Compound	Case	Functional	Remark	Average length of the bonds undergoing the stretching vibration [Å]
otherwise H-covered Si(001)-2×1	band of the Ge-H stretch of GeH bonded to three Si (one mode per cell) at the reacting site before the step Br* + H* → HBr(g) (at neighbouring atoms of two dimers in one row (Ge-Br and Ge-H)), 2.4 nm² cell	rev-vdW-DF2	-	1.550
α-cristobalite SiO2(101) with 4.9 single silanols per nm²	band of the Si-O stretch of OH bonded to Si (mixed with the bend of OH bonded to Si; motion of the slab's own bonds; the lower in wavenumber of 2 such; 2 modes per cell) at the reacting site after the step O-Ru(C5H5)* + H2O + H2O → O-Ru(OH)* + CpH + H2O (earlier: RuCp2 binds at O-H and loses Cp as CpH), 1.6 nm² cell	PBEsol	the product may have lower forms	1.645